Computed values

1. Fe-langasite Ba3Fe3Si2TaO14, Vac_Fe×, 46-atom cell: PBEsol (remark: not the ground state) calculated gap between the highest occupied and lowest unoccupied levels 0.000 eV
2. InGa5TeSe5 in Cm: PET-OMat-S+D3(BJ) (machine-learned potential) average volume per atom 26.3 Å3/atom
3. Tl6SBr4 in P4/mnc, tetragonal, Vac_Br×, 44-atom cell, from the pure elements: PBEsol formation energy 2.91 eV
4. VRbN2 in I-42d, tetragonal: vdW-DF-cx electron effective mass m* 0.36 m_0
5. PtFeZr2SbAs in Cc, monoclinic: PBEsol alloy formation enthalpy from the I-42d parent compounds Zr2FePtSb2 and Zr2FePtAs2 19.25 meV atom⁻¹
6. Fr3CsCuBr3 in Amm2: PBEsol longitudinal sound velocity vl (polycrystalline) 1.920 km s⁻¹, polycrystalline shear wave velocity 1.023 km s⁻¹, θD from elastic constants 93.40 K
7. Ga2Ba3(110) in C2/c, monoclinic, 18.4 Å film: rev-vdW-DF2 (remark: doubtful: it includes the strain energy of another functional's geometry) surface energy σ 0.46 J m-2
8. MnTaB4 in P6/mmm, hexagonal, B_Mn×, 48-atom cell: PBEsol+DMFT largest lasting magnetic moment of any d shell in the paramagnetic regime 2.025 Bohr magnetons, largest instantaneous d-shell magnetic moment 2.628 Bohr magnetons
9. ordered PtSe1.5Te0.5 in Pm, monoclinic: r2SCAN+D3(BJ) a-axis length 5.187 Å, cell parameter along the b axis 3.814 Å, unit-cell parameter c 6.609 Å
10. WC-type ruthenium monoboride, Bi_Ru, 1 in 18: r2SCAN a-axis length 2.924 Å, unit-cell parameter c 2.818 Å, ⟨dNN⟩ (dopant site, 6-fold coordination) 2.471 Å, volume change per atom 3.811 %
11. ordered GeS0.25Se0.75 in Pc, monoclinic: r2SCAN+rVV10 a-axis length 5.877 Å, cell parameter along the b axis 10.91 Å, unit-cell parameter c 5.874 Å
12. Al2In3N2P3(11-20) in R3m, rhombohedral, 5.7 Å film: PBEsol surface energy σ 0.91 J m-2
13. PdKRb2F6 in I4/m, tetragonal, Vac_F× (2-fold site), 30-atom cell, from the pure elements: PBEsol formation energy 2.67 eV
14. Ca2CdSbBi in Cmc21, orthorhombic, Sb_Cd×, 30-atom cell: HSE06 calculated maximum gap around the Fermi energy 0.433 eV, calculated gap between the highest occupied and lowest unoccupied levels 0.000 eV
15. TiMgLi2O4(100) in I-4m2, tetragonal, 4.0 Å film: HSEsol calculated VBM–CBM gap 5.35 eV
16. Ni2Sc3Mg2(110) in Cmmm, orthorhombic, 10.8 Å film: HSE06 (remark: doubtful) work function 3.61 eV
17. ordered ZnSe0.6Te0.4 in R3m, rhombohedral: BLYP electron effective mass m* 0.08 m_0
18. BiFeSc4 in C2/c, monoclinic: optB88-vdW N(E) within ~0.4 eV of EF 0.912 states/eV per atom
19. NbRhAl2 in P4/mmm, (110) surface, 8.3 Å film: PBEsol N(E) within ~0.2 eV of EF 0.636 states/eV per atom
20. Np2NSb(11-20) in R-3m, rhombohedral, 6.7 Å film: PBEsol surface energy σ 1.25 J m-2
21. Au12Ge in Im-3, cubic, Pd_Au, 1 in 24: r2SCAN a-axis length 7.734 Å, ⟨dNN⟩ (dopant site, 11-fold coordination) 2.856 Å, volume change per atom -0.547 %
22. PbScBa2O6 in Fm-3m, cubic, C_i×, 30-atom cell, from the pure elements: PBEsol formation energy -3.11 eV
23. SnAgLa3S7 in P63, hexagonal, As_S (site 3 of 3), 1 in 28: PBEsol substitutional energy 2.61 eV
24. ordered Mg0.4Zn0.6S0.8Se0.2 in Imm2, orthorhombic: PBEsol (remark: doubtful) hole effective mass (harmonic mean over directions) 0.486 m_0
25. AlAg6 in C2/m, monoclinic, Au_Ag (next to 11 Ag and 1 Al), 1 in 24: HSE06 substitutional energy -0.24 eV
26. PdBaSi3(100) in I4mm, tetragonal, 6.6 Å film: PBEsol+DMFT calculated VBM–CBM gap 0.00 eV
27. TiSn2Te2Se4 in C2/m, monoclinic: LDA (remark: doubtful: it includes the strain energy of another functional's geometry) alloy formation enthalpy from the P-31m parent compounds Sn2TiSe6 and Sn2TiTe6 3.714 meV atom⁻¹
28. TcUC2(001) in Pnma, orthorhombic, 11.0 Å film: rVV10+SOC calculated VBM–CBM gap 0.00 eV
29. PdRb2H2(001) in I4/mmm, tetragonal, 6.3 Å film: TASK ionization energy 1.19 eV
30. ordered In1.5Al1.5N2P in P1, triclinic: HISS calculated maximum gap around the Fermi energy 0.711 eV, calculated gap between the highest occupied and lowest unoccupied levels 0.711 eV
31. GaIr7 in Fm-3m, cubic, C_i×, 32-atom cell: LDA N(E) within ~0.4 eV of EF 0.826 states/eV per atom
32. Na3Bi in P-3c1, Si substituting for Bi, 1 in 6: r2SCAN+D3(BJ)-ATM net μ_spin per cell 1 Bohr magnetons